formula  space group  system  theory  result
Re₂Ru₃Ir₇  Amm2  -  the RPA on formation and cohesion (on r²SCAN's orbitals)  RPA-calculated E_form -0.16 eV atom⁻¹; RPA atomization energy per atom 7.34 eV atom⁻¹
BaTi₅GaN₂  Pbcm  -  r2SCAN  maximum magnetic moment on an individual atom 0.11 μ_B; saturation magnetization 0.00 T; absolute DOS spin polarization at EF 0.00 %; energy by which FM order is favored over the best competing order -35 meV per magnetic atom
AgCu₂SbS₄  I4̄2m  -  r2SCAN  magnetic moment per atom 0.00 μ_B/atom
Ag₃ZrNbS₅  P1  -  r²SCAN+rVV10  average volume per atom 19.9 Å³ per atom
Zr₄NiSi₄ (201̄) surface  C2/m  non-spin-polarized  r2SCAN  work function 3.09 eV
NbPt₃  Pm3̄m  -  r2SCAN  bulk modulus 266 GPa
B1 magnesium telluride (100) surface  -  -  r²SCAN+rVV10  surface formation energy 0.41 J/m^2
KP3I4  P-1  -  r2SCAN  average volume per atom 38.1 Å³ per atom
Bi2S6O21  P-1  -  r²SCAN+rVV10  E_form -1.41 eV atom⁻¹
Rh₂VGe  I4/mmm  -  r2SCAN  average volume per atom 13.6 Å³ per atom
ZrFe₄Be₈  I4/mmm  -  r2SCAN  mass per unit volume 4.96 g cm⁻³; atomisation energy per atom 4.40 eV atom⁻¹; N(EF) 0.346 per eV per atom
Cu₃Co₃O₈  C2/m  -  r²SCAN+U  maximum magnetic moment on an individual atom 0.94 μ_B; saturation magnetization 0.00 T
LaY₂P₃  C2/m  -  r²SCAN+rVV10  calculated band gap Eg 0.00 eV
BaTi2O4  C2  -  r²SCAN+U  mass per unit volume 4.14 g cm⁻³; energy above the convex hull of competing phases 190 meV/atom
L10 MnIr  P4/mmm  -  r2SCAN  shear modulus 150.6 GPa; Young modulus 369 GPa
Y₃BO₃N₂ (011) surface  Pmmm  -  r2SCAN  surface formation energy 0.79 J/m^2